Calculated properties

the reaction CoCl2* + BH2* → CoCl* + BH2Cl* on Co(0001) was studied in harmonic transition-state theory on optB88-vdW//rev-vdW-DF2 (remark: the same calculation in rev-vdW-DF2 missed its lab check on barriers; the saddle is only one stage's, and another may be higher; DFT didn't follow the whole path), where its log10 of the forward rate coefficient in s⁻¹ per surface site at 200 °C, for unit coverages of the reactants equals 6.2, its log10 of the forward rate coefficient in s⁻¹ per surface site at 300 °C, for unit coverages of the reactants equals 7.3, its log10 of the forward rate coefficient in s⁻¹ per surface site at 400 °C, for unit coverages of the reactants equals 8.0 and its log10(k_rev/s⁻¹) at 300 °C, per site at unit coverages equals 10.9.
the reaction Ir(CH₂CHCH₂)(CH₂CCH₂)* → Ir(CH₂CHCH₂)* + CH₂CCH₂* on Si-terminated IrSi(011) (axes b < a < c) was studied in harmonic transition-state theory on rev-vdW-DF2 (remark: this method missed its lab check on barriers), where its decadic logarithm of the forward rate coefficient in s⁻¹ at 200 °C equals 4.2, its decadic logarithm of the forward rate coefficient in s⁻¹ at 300 °C equals 5.8, its decadic logarithm of the forward rate coefficient in s⁻¹ at 400 °C equals 6.8 and its log10(k_rev/s⁻¹) at 300 °C, per site at unit coverages equals 7.9.
Within harmonic transition-state theory on optB88-vdW//rev-vdW-DF2, Ta(C₂H₅)I₄* dissociation to TaI₄* + C₂H₅* on Al₃Ta(110)-Al (remark: the same calculation in rev-vdW-DF2 missed its lab check on barriers) is found to have a decadic logarithm of the forward rate coefficient in s⁻¹ at 200 °C of 9.8, a decadic logarithm of the forward rate coefficient in s⁻¹ at 300 °C of 10.3, a decadic logarithm of the forward rate coefficient in s⁻¹ at 400 °C of 10.7 and a log10(k_rev/s⁻¹) at 300 °C, per site at unit coverages of 0.0.
the formation of TiCpCl2* and Al(CH₃)₂Cl* from TiCpCl3* and Al(CH₃)₂* on the Al-terminated γ-TiAl(110) slab was studied in harmonic transition-state theory on RPBE//rev-vdW-DF2 (remark: may include the slab's own magnetism; only an estimate, as no saddle converged), where its log10 of the forward rate coefficient in s⁻¹ per surface site at 200 °C, for unit coverages of the reactants equals 7.3, its log10 of the forward rate coefficient in s⁻¹ per surface site at 300 °C, for unit coverages of the reactants equals 7.9, its log10 of the forward rate coefficient in s⁻¹ per surface site at 400 °C, for unit coverages of the reactants equals 8.3 and its log10(k_rev/s⁻¹) at 300 °C, per site at unit coverages equals 4.0.
the reaction CH4* → CH3* + H* on Ru(10-11) was studied in harmonic transition-state theory on rev-vdW-DF2 (remark: this method missed its lab check on barriers), where its decadic logarithm of the forward rate coefficient in s⁻¹ at 200 °C equals 6.9, its decadic logarithm of the forward rate coefficient in s⁻¹ at 300 °C equals 7.7, its decadic logarithm of the forward rate coefficient in s⁻¹ at 400 °C equals 8.3, its log10(k_rev/s⁻¹) at 300 °C, per site at unit coverages equals 2.9 and its log₁₀ of the surface reaction probability per collision from the gas phase at 300 °C equals -4.0.
Within harmonic transition-state theory on rev-vdW-DF2, Al(Me-amd)Cl* → AlCl* + Me-amd* on the Al/Co-terminated CoAl(110) surface (Me-amd: N,N'-dimethylacetamidinate) (remark: this method missed its lab check on barriers) is found to have a decadic logarithm of the forward rate coefficient in s⁻¹ at 200 °C of 8.5, a decadic logarithm of the forward rate coefficient in s⁻¹ at 300 °C of 8.8, a decadic logarithm of the forward rate coefficient in s⁻¹ at 400 °C of 9.0 and a log10(k_rev/s⁻¹) at 300 °C, per site at unit coverages of 9.7.
SiClOCH(CH₃)₂_ad → SiOCH(CH₃)₂_ad + Cl_ad on TiSi₂(021) (C49 phase, Si termination, axes b > c > a) was studied in harmonic transition-state theory on RPBE//rev-vdW-DF2 (remark: the surface itself rearranges; the barrier may be too low, as DFT didn't follow the whole path), where its decadic logarithm of the forward rate coefficient in s⁻¹ at 200 °C equals 7.5, its decadic logarithm of the forward rate coefficient in s⁻¹ at 300 °C equals 8.3, its decadic logarithm of the forward rate coefficient in s⁻¹ at 400 °C equals 9.0 and its log10(k_rev/s⁻¹) at 300 °C, per site at unit coverages equals 3.9.
the reaction IrO(EtCp)* → IrO* + (EtCp)* on Ir(111) was studied in harmonic transition-state theory on optB88-vdW//rev-vdW-DF2 (remark: the same calculation in rev-vdW-DF2 missed its lab check on barriers; a much lower path may exist; DFT didn't follow the whole path), where its decadic logarithm of the forward rate coefficient in s⁻¹ at 200 °C equals 1.3, its decadic logarithm of the forward rate coefficient in s⁻¹ at 300 °C equals 3.3, its decadic logarithm of the forward rate coefficient in s⁻¹ at 400 °C equals 4.7 and its log10(k_rev/s⁻¹) at 300 °C, per site at unit coverages equals -2.0.
the surface reaction HF(ads) → F(ads) + H(ads) on Si-terminated CoSi₂(111) was studied in harmonic transition-state theory on optB88-vdW//rev-vdW-DF2 (remark: the same calculation in rev-vdW-DF2 missed its lab check on barriers), where its decadic logarithm of the forward rate coefficient in s⁻¹ at 200 °C equals 9.2, its decadic logarithm of the forward rate coefficient in s⁻¹ at 300 °C equals 9.6, its decadic logarithm of the forward rate coefficient in s⁻¹ at 400 °C equals 9.9, its log10(k_rev/s⁻¹) at 300 °C, per site at unit coverages equals -0.1 and its log₁₀ of the surface reaction probability per collision from the gas phase at 300 °C equals -2.3.
scission of surface-bound CH₂OH into surface-bound CH₂ and OH on Mo(111) was studied in harmonic transition-state theory on RPBE//rev-vdW-DF2, where its decadic logarithm of the forward rate coefficient in s⁻¹ at 200 °C equals 10.2, its decadic logarithm of the forward rate coefficient in s⁻¹ at 300 °C equals 10.8, its decadic logarithm of the forward rate coefficient in s⁻¹ at 400 °C equals 11.2 and its log10(k_rev/s⁻¹) at 300 °C, per site at unit coverages equals -1.7.
CH₂C(C)CH₂* → CH₂CC* + CH₂* on the N-terminated ε-TaN(10-11) surface was studied in harmonic transition-state theory on optB88-vdW//rev-vdW-DF2 (remark: the same calculation in rev-vdW-DF2 missed its lab check on barriers), where its decadic logarithm of the forward rate coefficient in s⁻¹ at 200 °C equals -0.8, its decadic logarithm of the forward rate coefficient in s⁻¹ at 300 °C equals 1.7, its decadic logarithm of the forward rate coefficient in s⁻¹ at 400 °C equals 3.5 and its log10(k_rev/s⁻¹) at 300 °C, per site at unit coverages equals -6.7.
Within harmonic transition-state theory on r²SCAN+rVV10//rev-vdW-DF2, the reaction NH₃* + O* → NH₂* + OH* on the Ni(111) surface (remark: the same calculation in rev-vdW-DF2 missed its lab check on barriers; a lower minimum lies just before the saddle) is found to have a log10 of the forward rate coefficient in s⁻¹ per surface site at 200 °C, for unit coverages of the reactants of 5.3, a log10 of the forward rate coefficient in s⁻¹ per surface site at 300 °C, for unit coverages of the reactants of 6.7 and a log10 of the forward rate coefficient in s⁻¹ per surface site at 400 °C, for unit coverages of the reactants of 7.6.